{"compound": "gaseous Hf(SH)2", "system": "name: bis(sulfanyl)hafnium", "method": "binary-encounter-Bethe (BEB) theory on Hartree-Fock orbitals with an ωB97M-V threshold", "remark": "not checked against measurements; Hartree-Fock's electronic state may differ from DFT's", "total electron-impact ionization cross section at 8 eV [Å²]": 0.115, "total electron-impact ionization cross section at 10 eV [Å²]": 0.770, "total electron-impact ionization cross section at 12 eV [Å²]": 1.92, "total electron-impact ionization cross section at 15 eV [Å²]": 4.13, "total electron-impact ionization cross section at 20 eV [Å²]": 7.45, "total electron-impact ionization cross section at 30 eV [Å²]": 11.0}
{"compound": "gaseous Sn(tBu)(NMe2)3", "system": "name: (tert-butyl)tris(dimethylamido)tin", "method": "binary-encounter-Bethe (BEB) theory on Hartree-Fock orbitals with an ωB97M-V threshold", "remark": "not checked against measurements", "total electron-impact ionization cross section at 8 eV [Å²]": 0.243, "total electron-impact ionization cross section at 10 eV [Å²]": 1.19, "total electron-impact ionization cross section at 12 eV [Å²]": 2.47, "total electron-impact ionization cross section at 15 eV [Å²]": 5.39, "total electron-impact ionization cross section at 20 eV [Å²]": 13.3, "total electron-impact ionization cross section at 30 eV [Å²]": 25.5}
{"compound": "gaseous ZrCp(OH)", "system": "name: (cyclopentadienyl)(hydroxo)zirconium", "method": "binary-encounter-Bethe (BEB) theory on Hartree-Fock orbitals with an ωB97M-V threshold", "remark": "not checked against measurements; Hartree-Fock's electronic state may differ from DFT's", "total electron-impact ionization cross section at 8 eV [Å²]": 0.832, "total electron-impact ionization cross section at 10 eV [Å²]": 1.87, "total electron-impact ionization cross section at 12 eV [Å²]": 3.17, "total electron-impact ionization cross section at 15 eV [Å²]": 5.06, "total electron-impact ionization cross section at 20 eV [Å²]": 8.56, "total electron-impact ionization cross section at 30 eV [Å²]": 13.4}
{"compound": "gaseous Zr(NEtMe)2", "system": "name: bis(ethylmethylamido)zirconium", "method": "binary-encounter-Bethe (BEB) theory on Hartree-Fock orbitals with an ωB97M-V threshold", "remark": "not checked against measurements; Hartree-Fock's electronic state may differ from DFT's; a ground state's spin is unsure; spin-contaminated", "total electron-impact ionization cross section at 8 eV [Å²]": 1.16, "total electron-impact ionization cross section at 10 eV [Å²]": 2.31, "total electron-impact ionization cross section at 12 eV [Å²]": 3.61, "total electron-impact ionization cross section at 15 eV [Å²]": 5.98, "total electron-impact ionization cross section at 20 eV [Å²]": 11.2, "total electron-impact ionization cross section at 30 eV [Å²]": 18.8}